DFT results

Crystal; Symmetry; System; Functional; Mean density of states in a window of roughly ±0.2 eV centred on E_F [states/eV per atom]
YNiP₂(100) surface; I4̄m2, No. 119; 7.5-Å-thick slab; DFT-PBEsol; 0.543